DFT results

According to rev-vdW-DF2, the reaction CCCCC* → CCC* + C2* on Ir(211) (remark: this method missed its lab check) has a transition-state energy relative to the adsorbed reactant of 1.14 eV.
According to PBE0-D3(BJ)//ωB97X-D3(BJ), the gas-phase dissociative electron attachment e⁻ + Hacac → CH3C(O)CHC(CH2)OH⁻ + H (parent molecule: acetylacetone (enol)) (remark: not checked against measurements) has an Eth (thermochemical, 0 K) of 1.77 eV.
According to HSE06, polar orthorhombic (Pca21) Hf0.5Zr0.5O2 with La on 6.25% of the cation sites, Ge on 3.12% of the cation sites and compensating vacancies on 1.56% of the O sites (stress-free, one quasi-random Zr15Hf14La2GeO63 cell, single domain, axis 1 the long one and 3 along the polarization as counted from fluorite) (remark: not checked against measurements) has a d33 of -1.3 pm/V, a d31 of -4.6 pm/V, a d32 of -1.5 pm/V, a d15 of -3.0 pm/V, a d24 of 8.3 pm/V and a d33,f (clamped film, along c) of -3.05 pm/V.
According to optB88-vdW//rev-vdW-DF2, the reaction C2H4* → 2 CH2* on Ni-terminated δ-Ni2Si(100) (axes b < a < c) (remark: the same calculation in rev-vdW-DF2 missed its lab check) has a transition-state energy relative to the adsorbed reactant of 1.87 eV and a transition-state energy relative to the gas-phase reactant of 0.55 eV.
According to r2SCAN, an O atom (bonded to 2 In and 1 Zn; 3.16 Å from the defect) at an O vacancy holding one H (charge -1; as H on metal; the missing O was bonded to 2 In and 2 Ga; nearest metals Ga at 1.8 Å, Ga at 2.3 Å, In at 2.5 Å, Zn at 3.4 Å and In at 3.5 Å) in InGaZnO4 quenched into the amorphous state at 270 K ps⁻¹ (remark: such values missed their lab check; a learned potential made the glass; the structure isn't a minimum in HSE06; it may ionize in a larger cell; metals trap two of the electrons, and in HSE06 such forms are almost never as stable as charge +1; includes a lasting rearrangement of the glass) has a ¹⁷O quadrupolar coupling constant C_Q of 5.15 MHz and a η (EFG) of 0.28.
At the one-shot HSE06 on r²SCAN+rVV10 orbitals and geometries level, a free-standing (111) film of 5 cation layers cut from polar orthorhombic (Pca21) HfO2 (polar axis c, with 3 H2O taken up on each face per 45 Å² cell) (remark: not checked against measurements; sensitive to the arrangement of H; the k-mesh can miss a band edge) shows an ionisation potential at the positive polar surface of 5.68 eV, an ionisation energy I of the surface with negative bound charge of 7.77 eV, an E_vac − E_CBM at the positive polar face of 0.91 eV, an electron affinity (negative polarization face) of 3.01 eV and a calculated E_gap (counting any surface states) of 4.76 eV.
According to r2SCAN, a Ga atom (bonded to 3 O and 1 H; to 4 O without the defect; 1.73 Å from the defect) at an O vacancy holding one H (charge +1; as H on metal; the missing O was bonded to 3 Ga; nearest metals Ga at 1.7 Å, Ga at 2.0 Å, Ga at 2.2 Å, Ga at 3.5 Å and Ga at 3.5 Å) in amorphous mixed oxide of indium, gallium and zinc in the atomic proportions 1:3:2 (remark: not checked against measurements; a learned potential made the glass; without the cell's charged background, about 0.2 eV higher per unit of positive charge; with the core hole its sign may differ) has an initial-state chemical shift of the Ga 1s binding energy from its mean in the defect-free film of 0.58 eV and a Ga 1s BE shift (initial state only, same atom, defective minus pristine) of 0.97 eV.
According to RPBE ΔSCF on r²SCAN+rVV10 geometries, a surface Ni atom (bonded to 6 Al and 3 Ni, and to S of the adsorbate; 0.1 Å below the adsorbate-free surface's top heavy atom) beside intact adsorbed thiophene on bare NiAl(110) (coverage 1.08 per nm²) (remark: its lab check passed, but had no case like this) has a Ni 2p3/2 core-electron binding energy (CEBE) from EF on a scale anchored to one measured line of 852.85 eV and a Ni 2p3/2 BE shift from the substrate signal of -0.02 eV.